Calculated properties

With ωB97M-V//ωB97X-D3(BJ), we obtain for the gas-phase dissociation AlEtCl⁺ → AlEt⁺ + Cl (remark: not checked against measurements) a dissociation energy at 0 K of 4.27 eV.
With scalar-relativistic r2SCAN, we obtain for the Cr + Ta system (two neutral atoms in free space) (lowest electronic state obtained, classical binary collision, repulsive part of the potential only, energy in the centre-of-mass frame) (remark: not checked against measurements) a diffusion cross section at 100 eV of 3.79 Å², a diffusion cross section at 300 eV of 2.53 Å², a diffusion cross section at 1000 eV of 1.49 Å² and a diffusion cross section at 3000 eV of 0.817 Å².
Calculations on the C + Br system (two neutral atoms in free space) (pair energy minus the sum of the isolated-atom energies, lowest state found) with scalar-relativistic MP2 (remark: not checked against measurements) yield an interaction energy ΔE_int at 0.125 Å of 9936.5 eV, an interaction energy ΔE_int at 0.15 Å of 7157.8 eV, an interaction energy ΔE_int at 0.2 Å of 4099.0 eV, an interaction energy ΔE_int at 0.25 Å of 2612.8 eV, an interaction energy ΔE_int at 0.3 Å of 1791.8 eV and an interaction energy ΔE_int at 0.35 Å of 1245.7 eV.
With PBEsol + Landauer transport, we obtain for H solute at the Rh Σ5(310)[001] STGB (fcc) (at interstitial sites, 1.09 atoms nm⁻² of solute) (remark: the same calculation in r2SCAN missed its lab check on pure metals' clean boundaries; may not be converged) a RA_doped − RA_clean of 0.002 fΩ m², a resistance–area product (RA) of 0.545 fΩ m², a mean electron reflection probability of 56.2 % and a Landauer conductance per unit area of 1.031 ×10¹⁵ S/m².
With r2SCAN-D4//ωB97X-D3(BJ), we obtain for gaseous Co(SiH3)(CO) (name: carbonyl(silyl)cobalt) (remark: not checked against measurements; the double hybrid and the other functionals disagree) an E(neutral) − E(anion) at the anion's equilibrium geometry of 1.93 eV.
With PBE0-D3(BJ), we obtain for gaseous Zr(OH)2 (remark: a ground state's spin is unsure) a central-atom-to-ligand Zr-O distance of 1.912 Å, an intrinsic atomic orbital (IAO) charge of the central Zr atom of 0.76 e and a Bader charge of the central Zr atom of 1.39 e.
Calculations on the reaction Ru(dmbd)(CO)3* → Ru(CO)3* + dmbd* on Ru(0001) precovered with 5.0 O per nm² (1.59 nm² cell, dmbd: 2,3-dimethylbutadiene) with harmonic transition-state theory on r2SCAN+rVV10//rev-vdW-DF2 (remark: the same calculation in rev-vdW-DF2 missed its lab check on clean surfaces' barriers; the layer rearranges into a higher form than its reference, and a lower one may exist; a lower path may have been missed; only an estimate, as no saddle converged; may be too fast, as any rise to the separated fragments isn't counted; further bonds break past the saddle) yield a log10(kf/s⁻¹) at 200 °C of -9.7, a log10(kf/s⁻¹) at 300 °C of -5.8, a log10(kf/s⁻¹) at 400 °C of -3.1 and a log10(sr) at 300 °C, with sr the reactive sticking coefficient without blocking by the layer of 0.0.
With r2SCAN+rVV10, we obtain for the reaction SiH3CH3(g) → SiH2CH3* + H* (dissociative adsorption) at the two atoms of one dimer (bare Si and bare Si) on clean Si0.25Ge0.75(001)-(2×1) surface, pseudomorphically strained to Si (−3.0% strain) (A = 2.36 nm² per surface cell) (remark: this method missed its lab check on barriers; one random arrangement of the alloy) an Ea from the adsorbed state of 0.31 eV, an ETS − E(separated reactants) of -0.21 eV, a reverse reaction barrier of 2.04 eV and an effective energy barrier (largest climb from any state to any later state on the path) of 0.31 eV.
Calculations on Si2Cl6 adsorbed on Si(100)-(2×1), with one Cl on each dimer atom (coverage 0.85 per nm², intact) with r2SCAN+rVV10 yield a net Bader charge of the adsorbate of 0.01 e and a vacuum level shift upon adsorption of 0.05 eV.
With PBE0-D3(BJ), we obtain for gaseous BH2(nPr) a central-atom-to-ligand B-H distance of 1.200 Å, a central-atom-to-ligand B-C distance of 1.548 Å, an intrinsic atomic orbital (IAO) charge of the central B atom of 0.06 e and a Bader charge of the central B atom of 1.93 e.
With r2SCAN+rVV10, we obtain for the reaction O-H* + SiMe3(NEt2) → O-SiMe3* + HNEt2 (first ligand exchange) on amorphous SiO2 with 4.1 OH groups per square nanometer (A = 1.45 nm² per surface cell) (remark: one patch of a glass that a learned potential made; the reference surface relaxed to a lower form) a length of the newly formed Si-O bond in the product of 1.69 Å.
Calculations on the second transition state in the aqueous cleavage of the Si-N bond of Si(OH)3-NHCH3 (a cluster model of SiCN) by water (3 further explicit waters, in pure water, associative path; at this point: 2 H transfers) with ωB97M-V/SMD//B3LYP-D4 yield a Wiberg bond index (WBI) for the Si-N bond to the departing group of 0.43, an IAO atomic charge at the Si centre of 1.85 e and an IAO-derived partial atomic charge on the N being displaced of -0.62 e.
With HSE06 on r2SCAN geometries, we obtain for GaN (P63mc) with S on 2.78% of the N sites (1.2×10²¹ cm⁻³) (periodic array of neutral dopants, at the undoped r2SCAN lattice, no spin-orbit coupling) (remark: this method missed its lab check) a computed electron-induced band gap change in the pristine host (jellium model, equal carrier density) of -0.132 eV, an absorption-edge blueshift for the pristine host with as many added electrons and a uniform compensating background of 1.437 eV, an optical effective mass for the same electron doping modelled by a uniform neutralising background instead of dopants of 0.436 mₑ and an unscreened free-carrier plasma energy of the undoped crystal with as many electrons and a uniform neutralising background of 1.96 eV.
With RPBE on rescaled rev-vdW-DF2 geometries, we obtain for Ge_Al in γ-TiAl(110) (Al termination, depth 5.5 Å) ((hkl) based on the 4-atom cell) (remark: the same calculation in rev-vdW-DF2 missed its lab check on pure metals) an E_sub (Ge replacing Al, solid Ge and Al as references) of -0.15 eV.
Calculations on the reaction [C4H9S]* + Ru(EtCp)2 → EtCp* + [C4H9S]Ru(EtCp) (Ru(EtCp)2 = bis(ethylcyclopentadienyl)ruthenium) at a full inhibitor layer of butanethiol (bound by BuSH + OH* → C4H9S* + H2O; 5.2 per nm²) on amorphous InGaZnO4 surface bearing 6.9 OH groups per nm² (1.16 nm² supercell, gas pressure 10 Pa) with transition-state theory on rev-vdW-DF2//r2SCAN+rVV10 (remark: not checked against measurements; from a constrained structure, not a true saddle; one patch of a glass that a learned potential made; the slab has a lower form; with estimated vibrations) yield an Arrhenius activation energy of the surface reaction starting from the adsorbed state at 250 °C of 3.30 eV, a log10(k/s⁻¹) from the adsorbed state at 250 °C of -19.1 and a log10 of the reactive uptake coefficient at 250 °C of -32.4.
With r2SCAN+rVV10, we obtain for Ta single atom on pristine 1T-phase HfSe2 monolayer, free-standing (remark: this method missed its lab check; may not be converged) an Eb at the lowest-energy site, relative to the free atom (positive = bound) of 4.80 eV, an energy at the penetration transition state, referenced to the free atom of -3.30 eV, an E_f at the lowest-energy site (μ_Ta = bulk Ta) of 3.51 eV and an energy of the penetration transition state referenced to bulk Ta of 5.01 eV.